Calculated properties

amorphous In-Ga-Zn-O (In:Ga:Zn = 1:3:6), Zn atom (neighbours O at 1.95, 2.00, 2.02 and 2.10 Å; nearest metal Ga at 2.61 Å; 1.98 Å from the defect) at an O vacancy (charge +1; the missing O was bonded to 1 Ga and 3 Zn; nearest metals Ga at 1.6 Å, Zn at 2.0 Å, Zn at 2.0 Å, Zn at 2.6 Å and Zn at 3.5 Å) | r²SCAN (remark: a learned potential made the glass; this form is never the stable one in HSE06) | integrated s spin density within the atom's PAW sphere -0.002 electrons | p-orbital spin population in the atom's PAW sphere -0.001 electrons | d-projected spin population within the atomic PAW sphere 0.004 electrons
Ta(NMe2)5 adsorbed on β-Si3N4(0001) with 6.0 OH and 6.0 NH per nm², non-dissociative adsorption, θ = 0.67 nm⁻² | ωB97M-V//r²SCAN+rVV10 (remark: not checked against measurements; the surface is metastable, as it has a lower form; at best metastable, as a reacted form is lower in r2SCAN+rVV10) | adsorption energy (negative if bound) -0.92 eV
gaseous CH3C(CH3)2CH3, 10 Pa in 100 Pa of N2 | unimolecular rate theory on ωB97M(2)//PBE0-D3(BJ) (remark: the same calculation in ωB97M-V missed its lab check on main-group rates) | log10 of the upper limit to the total single-step unimolecular decomposition rate in s⁻¹ at 100 °C -31.5 | log10 of the upper limit to the total single-step unimolecular decomposition rate in s⁻¹ at 200 °C -20.5 | log10 of the upper limit to the total single-step unimolecular decomposition rate in s⁻¹ at 300 °C -13.3 | log10 of the upper limit to the total single-step unimolecular decomposition rate in s⁻¹ at 400 °C -8.3 | lower bound on decomposition temperature T_dec, defined by a total one-step unimolecular rate of 0.01 s⁻¹ 590 °C
gadolinium- and cerium-doped Pca2_1 Hf0.5Zr0.5O2 with the two dopants on 12.5% and 6.25% of the cation sites respectively and 3.12% of the O sites vacant for charge compensation, zero external stress, random alloy modelled by one Hf13Zr13Gd4Ce2O62 SQS | r²SCAN+rVV10 (remark: the polar phase is strongly distorted; a more distorted form of the stress-free polar phase is lower) | Gd effective coordination number 7.2 | d_mean(Gd), bond length 2.341 Å | Hf effective coordination number 6.6 | d_mean(Hf), bond length 2.133 Å | Zr effective coordination number 6.4 | d_mean(Zr), bond length 2.138 Å
amorphous In-Ga-Zn-O (In:Ga:Zn = 4:1:1), O atom (bonded to 3 In and 1 Zn; 2.88 Å from the defect) at an O vacancy holding two H (charge 0; as two H on metals; the missing O was bonded to 3 In and 1 Zn; nearest metals In at 2.1 Å, In at 2.1 Å, In at 2.1 Å, In at 3.3 Å and In at 3.8 Å) | r²SCAN (remark: such values missed their lab check; a learned potential made the glass; includes a lasting rearrangement of the glass) | ¹⁷O QCC (C_Q) 4.80 MHz | electric field gradient asymmetry parameter 0.74
Al3Zr (I4/mmm), antisite disorder, D023 structure, long-range order parameter 0.90, where 1 is ordered and 0 random | GGA-PBEsol | d_min(Zr–Zr) 2.90 Å | closest Zr···Al contact 2.74 Å | d_min(Al–Al) 2.72 Å
gas-phase reaction [AgCl]2 → 2 AgCl | PBE0-D3(BJ) (remark: not checked against measurements) | dissociation enthalpy at 298 K 173.2 kJ/mol | reaction entropy ΔSr (298 K, 1 bar) 136 J/(mol K)
reaction Si(OSiH3)3-OH + HF + CH3COOH (aq, Si-O cleavage, SiO2 cluster model), associative mechanism, 3 additional explicit waters, preformed etchant complex at 1 mol/L | ωB97M-V/SMD//B3LYP-D4 (remark: this method missed its lab check) | Gibbs free energy barrier at 25 °C (largest rise from the reactants or any preceding minimum) 52.7 kJ/mol | base-10 logarithm of the per-bond Eyring rate in s⁻¹ at 25 °C and a pre-associated etchant concentration of 1 mol L⁻¹ 3.6
Ir (Fm-3m), monovacancy (VIr) | r²SCAN (remark: this method missed its lab check on diffusion in compounds, but not in pure metals) | formation energy E_f 1.64 eV
gaseous InMeCl2, name: dichloro(methyl)indium | ωB97M-V//ωB97X-D3(BJ) | E(cation, optimized) − E(cation, neutral geometry) -0.84 eV | anion energy change on optimisation from the neutral molecule's geometry -1.39 eV
Ge(OH)3-OSiH3 + Cl⁻(aq) (Ge–O cleavage, SiGe oxide cluster model), 1 M etchant, 3 more waters treated explicitly, associative channel | r²SCAN-D4/SMD//B3LYP-D4 (remark: this method missed its lab check) | Gibbs free energy barrier at 25 °C (largest rise from the reactants or any preceding minimum) 67.3 kJ/mol | per-bond log10 TST rate (rate in s⁻¹) for 1 M etchant at T = 25 °C 1.0
isolated As⁰–Cd⁰ atom pair, lowest electronic state obtained, classical binary collision, repulsive part of the potential only, energy in the centre-of-mass frame | scalar-relativistic PBE0 (remark: not checked against measurements) | transport cross section at 100 eV 4.54 Å² | transport cross section at 300 eV 2.93 Å² | transport cross section at 1000 eV 1.63 Å² | transport cross section at 3000 eV 0.851 Å²